With DFT (r2SCAN), we obtain for an O atom (bonded to 2 In and 1 Ga; 3.85 Å from the defect) at an O vacancy holding one H (charge -1; as H on metal; the missing O was bonded to 1 In, 1 Ga and 1 Zn; nearest metals In at 2.2 Å, In at 2.6 Å, Ga at 3.3 Å, Zn at 3.6 Å and Ga at 3.8 Å) in amorphous multicomponent oxide with In, Ga and Zn cations in a mole ratio of 2:1:1 (remark: not checked against measurements; a learned potential made the glass; it may ionize in a larger cell; metals trap two of the electrons, and in HSE06 such forms are almost never as stable as charge +1; includes a lasting rearrangement of the glass; without the cell's charged background, about 0.2 eV higher per unit of positive charge; with the core hole its sign may differ) an initial-state O 1s binding-energy shift (relative to its element's mean in the defect-free film) of 0.00 eV and an initial-state O 1s binding-energy shift (relative to the same atom without the defect) of 0.18 eV. Calculations on an O atom (bonded to 2 In, 1 Ga and 1 Zn; to 1 In, 1 Ga and 1 Zn without the defect; 2.88 Å from the defect) at interstitial H (charge -1; as H on metal; nearest metals In at 1.7 Å, Ga at 2.7 Å, Zn at 3.0 Å, Zn at 3.3 Å and Ga at 3.5 Å) in amorphous InGaZnO4 with a low mass density of 5.24 g cm⁻³ with DFT (r2SCAN) (remark: not checked against measurements; a learned potential made the glass; usually not the lowest form at this charge; without the cell's charged background, about 0.2 eV higher per unit of positive charge; with the core hole its sign may differ) yield an initial-state O 1s binding-energy shift (relative to its element's mean in the defect-free film) of 0.35 eV and an initial-state O 1s binding-energy shift (relative to the same atom without the defect) of 0.20 eV. With DFT (r2SCAN), we obtain for an O atom (bonded to 4 In; 3.22 Å from the defect) at interstitial H (charge -1; as H on metal; nearest metals Zn at 1.6 Å, In at 1.9 Å, Zn at 2.4 Å, Zn at 2.7 Å and In at 2.8 Å) in amorphous In-Zn oxide (In:Zn = 1:1) (remark: not checked against measurements; a learned potential made the glass; usually not the lowest form at this charge; without the cell's charged background, about 0.2 eV higher per unit of positive charge; with the core hole its sign may differ) an initial-state O 1s binding-energy shift (relative to its element's mean in the defect-free film) of 0.34 eV and an initial-state O 1s binding-energy shift (relative to the same atom without the defect) of -0.20 eV. Calculations on an O atom (bonded to 3 In and 1 Ga; 2.64 Å from the defect) at interstitial H (charge -1; as a hydroxyl; nearest metals Ga at 2.3 Å, In at 2.5 Å, In at 2.7 Å, In at 2.7 Å and In at 2.9 Å) in amorphous In-Ga oxide (In:Ga = 1:1) with DFT (r2SCAN) (remark: not checked against measurements; a learned potential made the glass; metals trap two of the electrons, and in HSE06 such forms are almost never as stable as charge +1; without the cell's charged background, about 0.2 eV higher per unit of positive charge; with the core hole its sign may differ) yield an initial-state O 1s binding-energy shift (relative to its element's mean in the defect-free film) of 0.04 eV and an initial-state O 1s binding-energy shift (relative to the same atom without the defect) of -0.01 eV. Calculations on an O atom (bonded to 2 In and 1 Ga; to 2 In, 1 Ga and 1 Zn without the defect; 2.99 Å from the defect) at an O vacancy (charge +2; the missing O was bonded to 3 In; nearest metals In at 2.5 Å, In at 2.5 Å, In at 2.5 Å, In at 3.3 Å and Zn at 3.4 Å) in amorphous multicomponent oxide with In, Ga and Zn cations in a mole ratio of 2:1:2 with DFT (r2SCAN) (remark: not checked against measurements; a learned potential made the glass; includes a lasting rearrangement of the glass; without the cell's charged background, about 0.2 eV higher per unit of positive charge; with the core hole its sign may differ) yield an initial-state O 1s binding-energy shift (relative to its element's mean in the defect-free film) of 0.38 eV and an initial-state O 1s binding-energy shift (relative to the same atom without the defect) of 0.00 eV. With DFT (r2SCAN), we obtain for an O atom (bonded to 2 In and 2 Zn; 2.50 Å from the defect) at interstitial H (charge -1; as H on metal; nearest metals Zn at 1.7 Å, In at 2.1 Å, Zn at 2.3 Å, Ga at 2.6 Å and In at 3.2 Å) in amorphous multicomponent oxide with In, Ga and Zn cations in a mole ratio of 1:1:2 (remark: not checked against measurements; a learned potential made the glass; usually not the lowest form at this charge; without the cell's charged background, about 0.2 eV higher per unit of positive charge; with the core hole its sign may differ) an initial-state O 1s binding-energy shift (relative to its element's mean in the defect-free film) of -0.16 eV and an initial-state O 1s binding-energy shift (relative to the same atom without the defect) of -0.35 eV. Calculations on an O atom (bonded to 2 Ga and 1 Zn; 2.88 Å from the defect) at an O vacancy holding one H (charge +1; as H on metal; the missing O was bonded to 3 Ga; nearest metals Ga at 1.7 Å, Ga at 2.0 Å, Ga at 2.2 Å, Ga at 3.5 Å and Ga at 3.5 Å) in amorphous multicomponent oxide with In, Ga and Zn cations in a mole ratio of 1:3:2 with DFT (r2SCAN) (remark: not checked against measurements; a learned potential made the glass; without the cell's charged background, about 0.2 eV higher per unit of positive charge; with the core hole its sign may differ) yield an initial-state O 1s binding-energy shift (relative to its element's mean in the defect-free film) of 0.12 eV and an initial-state O 1s binding-energy shift (relative to the same atom without the defect) of 0.39 eV. With DFT (r2SCAN), we obtain for an O atom (bonded to 1 In, 1 Ga and 1 Zn; 2.75 Å from the defect) at interstitial H (charge +1; as a hydroxyl; nearest metals In at 2.7 Å, In at 2.8 Å, In at 2.9 Å, In at 2.9 Å and In at 3.0 Å) in amorphous multicomponent oxide with In, Ga and Zn cations in a mole ratio of 2:3:1 (remark: not checked against measurements; a learned potential made the glass; without the cell's charged background, about 0.2 eV higher per unit of positive charge; with the core hole its sign may differ) an initial-state O 1s binding-energy shift (relative to its element's mean in the defect-free film) of -0.38 eV and an initial-state O 1s binding-energy shift (relative to the same atom without the defect) of 0.07 eV. With DFT (r2SCAN), we obtain for an O atom (bonded to 2 In and 1 Ga; 3.61 Å from the defect) at interstitial H (charge -1; as H on metal; nearest metals Ga at 1.8 Å, In at 1.8 Å, In at 2.9 Å, Ga at 3.0 Å and Ga at 3.3 Å) in amorphous In-Ga oxide (In:Ga = 2:1) (remark: not checked against measurements; a learned potential made the glass; usually not the lowest form at this charge; without the cell's charged background, about 0.2 eV higher per unit of positive charge; with the core hole its sign may differ) an initial-state O 1s binding-energy shift (relative to its element's mean in the defect-free film) of -0.51 eV and an initial-state O 1s binding-energy shift (relative to the same atom without the defect) of 0.01 eV. Calculations on an O atom (neighbours Ga at 1.83 Å (which has 4 O), Ga at 1.90 Å (4 O), Ga at 2.06 Å (5 O); 2.39 Å from the defect) at an O vacancy holding one H (charge +1; as H on metal; the missing O was bonded to 4 Ga; nearest metals Ga at 1.8 Å, Ga at 2.1 Å, Ga at 2.2 Å, Ga at 2.3 Å and Ga at 3.4 Å) in a-Ga2O3 with DFT (r2SCAN) (remark: not checked against measurements; a learned potential made the glass; without the cell's charged background, about 0.2 eV higher per unit of positive charge; with the core hole its sign may differ) yield an initial-state O 1s binding-energy shift (relative to its element's mean in the defect-free film) of 0.48 eV and an initial-state O 1s binding-energy shift (relative to the same atom without the defect) of 0.64 eV. Calculations on an O atom (bonded to 2 In, 1 Ga and 1 Zn; 2.48 Å from the defect) at interstitial H (charge -1; as H on metal; nearest metals In at 1.8 Å, Zn at 1.9 Å, Ga at 2.7 Å, In at 2.9 Å and In at 3.3 Å) in amorphous multicomponent oxide with In, Ga and Zn cations in a mole ratio of 3:1:1 with DFT (r2SCAN) (remark: not checked against measurements; a learned potential made the glass; usually not the lowest form at this charge; without the cell's charged background, about 0.2 eV higher per unit of positive charge; with the core hole its sign may differ) yield an initial-state O 1s binding-energy shift (relative to its element's mean in the defect-free film) of 0.33 eV and an initial-state O 1s binding-energy shift (relative to the same atom without the defect) of 0.02 eV. Calculations on an O atom (bonded to 2 In and 2 Zn; 2.94 Å from the defect) at an O vacancy holding two H (charge +2; as one H on metal and a hydroxyl; the missing O was bonded to 2 In and 2 Zn; nearest metals Zn at 1.9 Å, In at 2.0 Å, In at 2.3 Å, Zn at 3.0 Å and Zn at 3.5 Å) in non-crystalline In-Zn oxide of metal composition In:Zn = 1:2 with DFT (r2SCAN) (remark: not checked against measurements; a learned potential made the glass; without the cell's charged background, about 0.2 eV higher per unit of positive charge; with the core hole its sign may differ) yield an initial-state O 1s binding-energy shift (relative to its element's mean in the defect-free film) of 0.17 eV and an initial-state O 1s binding-energy shift (relative to the same atom without the defect) of 0.01 eV. Calculations on an O atom (bonded to 1 In, 2 Ga and 1 Zn; 3.50 Å from the defect) at interstitial H (charge -1; as a hydroxyl; nearest metals Ga at 2.4 Å, In at 2.8 Å, In at 2.9 Å, In at 3.1 Å and Ga at 3.1 Å) in amorphous multicomponent oxide with In, Ga and Zn cations in a mole ratio of 3:2:1 with DFT (r2SCAN) (remark: not checked against measurements; a learned potential made the glass; metals trap two of the electrons, and in HSE06 such forms are almost never as stable as charge +1; includes a lasting rearrangement of the glass; without the cell's charged background, about 0.2 eV higher per unit of positive charge; with the core hole its sign may differ) yield an initial-state O 1s binding-energy shift (relative to its element's mean in the defect-free film) of 0.58 eV and an initial-state O 1s binding-energy shift (relative to the same atom without the defect) of -0.03 eV. Calculations on an O atom (bonded to 1 Ga and 2 Zn; 3.10 Å from the defect) at an O vacancy (charge 0; the missing O was bonded to 1 Ga and 2 Zn; nearest metals Ga at 1.6 Å, Zn at 1.7 Å, Zn at 2.4 Å, Zn at 2.8 Å and Zn at 2.8 Å) in non-crystalline Ga-Zn oxide of metal composition Ga:Zn = 1:5 with DFT (r2SCAN) (remark: not checked against measurements; a learned potential made the glass; with the core hole its sign may differ) yield an initial-state O 1s binding-energy shift (relative to its element's mean in the defect-free film) of -0.29 eV and an initial-state O 1s binding-energy shift (relative to the same atom without the defect) of 0.23 eV. With DFT (r2SCAN), we obtain for an O atom (bonded to 4 In; 3.93 Å from the defect) at interstitial H (charge -1; as a hydroxyl; nearest metals In at 2.6 Å, In at 2.7 Å, In at 2.8 Å, In at 2.9 Å and In at 3.0 Å) in a-In2O3 (remark: not checked against measurements; a learned potential made the glass; metals trap two of the electrons, and in HSE06 such forms are almost never as stable as charge +1; includes a lasting rearrangement of the glass; without the cell's charged background, about 0.2 eV higher per unit of positive charge; with the core hole its sign may differ) an initial-state O 1s binding-energy shift (relative to its element's mean in the defect-free film) of -0.09 eV and an initial-state O 1s binding-energy shift (relative to the same atom without the defect) of 0.09 eV. Calculations on the model's only O atom bonded to four Hf and one Ti in the amorphous HfO2 in a stack of Ti3AlC(001)/amorphous HfO2/Ti3AlC(001) with PBEsol on r2SCAN geometries (remark: atoms' shifts narrowly missed their lab check; one small model of the interface; the stack's own moments are left out; the shift's zero is unsure by a few tenths of an eV) yield an initial-state O 1s binding-energy shift (relative to the mean line 3 to 5.5 Å from the metal in the amorphous HfO2) of 1.09 eV. Calculations on an O atom (bonded to 3 Ga and 1 Zn; 3.19 Å from the defect) at interstitial H (charge +1; as a hydroxyl; nearest metals Ga at 2.4 Å, Zn at 2.4 Å, Ga at 2.6 Å, Ga at 3.1 Å and Ga at 3.2 Å) in non-crystalline Ga-Zn oxide of metal composition Ga:Zn = 5:1 with DFT (r2SCAN) (remark: not checked against measurements; a learned potential made the glass; without the cell's charged background, about 0.2 eV higher per unit of positive charge; with the core hole its sign may differ) yield an initial-state O 1s binding-energy shift (relative to its element's mean in the defect-free film) of 0.90 eV and an initial-state O 1s binding-energy shift (relative to the same atom without the defect) of 0.62 eV. With DFT (r2SCAN), we obtain for an O atom (bonded to 1 Ga and 3 Zn; 3.99 Å from the defect) at interstitial H (charge -1; as H on metal; nearest metals Zn at 1.6 Å, Zn at 1.7 Å, Zn at 2.9 Å, Ga at 3.0 Å and Zn at 3.2 Å) in non-crystalline Ga-Zn oxide of metal composition Ga:Zn = 1:2 (remark: not checked against measurements; a learned potential made the glass; usually not the lowest form at this charge; without the cell's charged background, about 0.2 eV higher per unit of positive charge; with the core hole its sign may differ) an initial-state O 1s binding-energy shift (relative to its element's mean in the defect-free film) of -0.15 eV and an initial-state O 1s binding-energy shift (relative to the same atom without the defect) of -0.08 eV. With DFT (r2SCAN), we obtain for an O atom (bonded to 1 In and 2 Ga; 3.44 Å from the defect) (the lower in shift of 2 such) at an O vacancy (charge +2; the missing O was bonded to 1 In and 2 Ga; nearest metals Ga at 1.7 Å, Ga at 1.9 Å, In at 2.2 Å, In at 3.2 Å and Ga at 3.5 Å) in non-crystalline In-Ga oxide of metal composition In:Ga = 1:2 (remark: not checked against measurements; a learned potential made the glass; without the cell's charged background, about 0.2 eV higher per unit of positive charge; with the core hole its sign may differ) an initial-state O 1s binding-energy shift (relative to its element's mean in the defect-free film) of -0.35 eV and an initial-state O 1s binding-energy shift (relative to the same atom without the defect) of 0.18 eV. Calculations on an O atom (bonded to 1 In and 3 Zn; 2.82 Å from the defect) at an O vacancy holding one H (charge -1; as H on metal; the missing O was bonded to 1 In and 3 Zn; nearest metals Ga at 1.5 Å, In at 1.8 Å, Zn at 2.5 Å, Zn at 2.6 Å and Zn at 3.3 Å) in amorphous multicomponent oxide with In, Ga and Zn cations in a mole ratio of 1:1:4 with DFT (r2SCAN) (remark: not checked against measurements; a learned potential made the glass; metals trap two of the electrons, and in HSE06 such forms are almost never as stable as charge +1; without the cell's charged background, about 0.2 eV higher per unit of positive charge; with the core hole its sign may differ) yield an initial-state O 1s binding-energy shift (relative to its element's mean in the defect-free film) of 0.18 eV and an initial-state O 1s binding-energy shift (relative to the same atom without the defect) of -0.05 eV. With DFT (r2SCAN), we obtain for an O atom (bonded to 3 Ga; 3.75 Å from the defect) at interstitial H (charge +1; as a hydroxyl; nearest metals Ga at 2.5 Å, Ga at 2.5 Å, Ga at 2.7 Å, Ga at 2.7 Å and Ga at 2.8 Å) in amorphous multicomponent oxide with In, Ga and Zn cations in a mole ratio of 1:4:1 (remark: not checked against measurements; a learned potential made the glass; without the cell's charged background, about 0.2 eV higher per unit of positive charge; with the core hole its sign may differ) an initial-state O 1s binding-energy shift (relative to its element's mean in the defect-free film) of -0.65 eV and an initial-state O 1s binding-energy shift (relative to the same atom without the defect) of 0.21 eV. Calculations on an O atom (bonded to 2 Ga and 1 Zn; to 3 Ga and 1 Zn without the defect; 2.66 Å from the defect) at an O vacancy holding two H (charge 0; as two H on metals; the missing O was bonded to 1 In, 2 Ga and 1 Zn; nearest metals Ga at 1.8 Å, Ga at 2.1 Å, In at 2.1 Å, Zn at 2.6 Å and Zn at 3.6 Å) in amorphous multicomponent oxide with In, Ga and Zn cations in a mole ratio of 1:2:1 with DFT (r2SCAN) (remark: not checked against measurements; a learned potential made the glass; with the core hole its sign may differ) yield an initial-state O 1s binding-energy shift (relative to its element's mean in the defect-free film) of -0.69 eV and an initial-state O 1s binding-energy shift (relative to the same atom without the defect) of -0.47 eV. With DFT (r2SCAN), we obtain for an O atom (bonded to 3 In; 3.24 Å from the defect) at an O vacancy holding one H (charge +1; as H on metal; the missing O was bonded to 2 In and 2 Zn; nearest metals Zn at 1.9 Å, In at 2.1 Å, In at 2.9 Å, Zn at 3.1 Å and Ga at 3.1 Å) in amorphous multicomponent oxide with In, Ga and Zn cations in a mole ratio of 3:1:2 (remark: not checked against measurements; a learned potential made the glass; without the cell's charged background, about 0.2 eV higher per unit of positive charge; with the core hole its sign may differ) an initial-state O 1s binding-energy shift (relative to its element's mean in the defect-free film) of -0.66 eV and an initial-state O 1s binding-energy shift (relative to the same atom without the defect) of -0.23 eV. With DFT (r2SCAN), we obtain for an O atom (bonded to 4 In; 3.61 Å from the defect) at an O vacancy (charge 0; the missing O was bonded to 3 In; nearest metals In at 1.8 Å, In at 1.8 Å, In at 3.0 Å, In at 3.2 Å and In at 3.5 Å) in amorphous multicomponent oxide with In, Ga and Zn cations in a mole ratio of 10:1:1 (remark: not checked against measurements; a learned potential made the glass; with the core hole its sign may differ) an initial-state O 1s binding-energy shift (relative to its element's mean in the defect-free film) of 0.11 eV and an initial-state O 1s binding-energy shift (relative to the same atom without the defect) of -0.10 eV. Calculations on an O atom (bonded to 1 In, 1 Ga and 2 Zn; 3.90 Å from the defect) at interstitial H (charge -1; as a hydroxyl; nearest metals Zn at 2.4 Å, Ga at 2.4 Å, Zn at 2.6 Å, Ga at 2.9 Å and Zn at 3.2 Å) in amorphous multicomponent oxide with In, Ga and Zn cations in a mole ratio of 1:3:6 with DFT (r2SCAN) (remark: not checked against measurements; a learned potential made the glass; it may ionize in a larger cell; metals trap two of the electrons, and in HSE06 such forms are almost never as stable as charge +1; without the cell's charged background, about 0.2 eV higher per unit of positive charge; with the core hole its sign may differ) yield an initial-state O 1s binding-energy shift (relative to its element's mean in the defect-free film) of -0.11 eV and an initial-state O 1s binding-energy shift (relative to the same atom without the defect) of -0.09 eV. Calculations on an O atom (bonded to 2 Ga; to 1 In and 2 Ga without the defect; 3.38 Å from the defect) at interstitial H (charge -1; as a hydroxyl; nearest metals In at 2.6 Å, In at 2.8 Å, In at 2.9 Å, Ga at 3.0 Å and In at 3.1 Å) in amorphous In-Ga-Zn oxide (In:Ga:Zn = 2:2:1) with DFT (r2SCAN) (remark: not checked against measurements; a learned potential made the glass; the structure isn't a minimum in HSE06; metals trap two of the electrons, and in HSE06 such forms are almost never as stable as charge +1; includes a lasting rearrangement of the glass; without the cell's charged background, about 0.2 eV higher per unit of positive charge; with the core hole its sign may differ) yield an initial-state O 1s binding-energy shift (relative to its element's mean in the defect-free film) of -0.57 eV and an initial-state O 1s binding-energy shift (relative to the same atom without the defect) of -0.40 eV. Calculations on an O atom (bonded to 2 Ga and 1 Zn; 3.79 Å from the defect) at interstitial H (charge +1; as a hydroxyl; nearest metals Zn at 2.3 Å, Ga at 2.4 Å, Zn at 2.6 Å, Zn at 2.8 Å and Ga at 3.1 Å) in non-crystalline Ga-Zn oxide of metal composition Ga:Zn = 2:1 with DFT (r2SCAN) (remark: not checked against measurements; a learned potential made the glass; without the cell's charged background, about 0.2 eV higher per unit of positive charge; with the core hole its sign may differ) yield an initial-state O 1s binding-energy shift (relative to its element's mean in the defect-free film) of -0.20 eV and an initial-state O 1s binding-energy shift (relative to the same atom without the defect) of 0.29 eV. Calculations on an O vacancy (charge +2) in non-crystalline In-Zn oxide of metal composition In:Zn = 5:1 with DFT (r2SCAN) (remark: not checked against measurements; a learned potential made the glass; without the cell's charged background, about 0.2 eV higher per unit of positive charge; with the core hole its sign may differ; some sites aren't minima in HSE06; some sites include a lasting rearrangement of the glass) yield an initial-state O 1s binding-energy shift (averaged over the O within 4 Å of the defect, relative to the same atoms without it, mean over 8 sites) of 0.18 eV, an initial-state O 1s binding-energy shift (averaged over the O within 4 Å of the defect, relative to the same atoms without it, lowest of 8 sites) of -0.01 eV and an initial-state O 1s binding-energy shift (averaged over the O within 4 Å of the defect, relative to the same atoms without it, highest of 8 sites) of 0.34 eV. With DFT (r2SCAN), we obtain for an O atom (neighbours Ga at 1.85 Å (which has 4 O), Zn at 2.03 Å (4 O), In at 2.13 Å (5 O); 3.26 Å from the defect) at an O vacancy (charge +2; the missing O was bonded to 3 In; nearest metals In at 2.3 Å, In at 2.5 Å, In at 3.0 Å, In at 3.2 Å and In at 3.3 Å) in amorphous multicomponent oxide with In, Ga and Zn cations in a mole ratio of 5:1:6 (remark: not checked against measurements; a learned potential made the glass; includes a lasting rearrangement of the glass; without the cell's charged background, about 0.2 eV higher per unit of positive charge; with the core hole its sign may differ) an initial-state O 1s binding-energy shift (relative to its element's mean in the defect-free film) of -0.15 eV and an initial-state O 1s binding-energy shift (relative to the same atom without the defect) of -0.79 eV. Calculations on an O atom (bonded to 1 Ga and 2 Zn; 3.14 Å from the defect) at an O vacancy holding two H (charge 0; as two H on metals; the missing O was bonded to 2 Ga and 2 Zn; nearest metals Ga at 1.9 Å, Zn at 2.3 Å, Zn at 2.7 Å, Zn at 3.0 Å and Ga at 3.0 Å) in non-crystalline Ga-Zn oxide of metal composition Ga:Zn = 1:1 with DFT (r2SCAN) (remark: not checked against measurements; a learned potential made the glass; with the core hole its sign may differ) yield an initial-state O 1s binding-energy shift (relative to its element's mean in the defect-free film) of -0.40 eV and an initial-state O 1s binding-energy shift (relative to the same atom without the defect) of -0.03 eV. With DFT (r2SCAN), we obtain for an O atom (bonded to 1 In, 1 Ga and 1 Zn; 3.23 Å from the defect) at an O vacancy holding one H (charge -1; as H on metal; the missing O was bonded to 1 In, 1 Ga and 2 Zn; nearest metals Zn at 1.6 Å, In at 2.0 Å, In at 2.2 Å, Zn at 2.3 Å and Ga at 3.0 Å) in amorphous multicomponent oxide with In, Ga and Zn cations in a mole ratio of 4:2:3 (remark: not checked against measurements; a learned potential made the glass; it may ionize in a larger cell; metals trap two of the electrons, and in HSE06 such forms are almost never as stable as charge +1; without the cell's charged background, about 0.2 eV higher per unit of positive charge; with the core hole its sign may differ) an initial-state O 1s binding-energy shift (relative to its element's mean in the defect-free film) of -0.33 eV and an initial-state O 1s binding-energy shift (relative to the same atom without the defect) of 0.17 eV.